Computed values

Task: estimate the r²SCAN+rVV10 result for Ge3TeSe2 (Pnma, #62).
Answer: calculated density 5.51 g/cm³, energy relative to the most stable decomposition products 52 meV atom⁻¹ and cohesive energy per atom 3.48 eV/atom

Task: estimate the r²SCAN+rVV10 result for Tl2HgS4 (P-42m, #111).
Answer: magnetization M 0.00 μB/atom

Task: estimate the Boltzmann equation in r²SCAN+U result for infinite-layer SrFeO2 (P4/mmm, #123) (temperature: 300).
Answer: mean relative phonon linewidth at 300 K (r2SCAN+U) 3.0 % and proportion of κ_lat due to intermode phonon tunnelling at 300 K (Boltzmann transport, r²SCAN+U) 3.59 %

Task: estimate the DFT-r2SCAN result for BaRe3N6 (P-62m).
Answer: ΔHf -0.45 eV/atom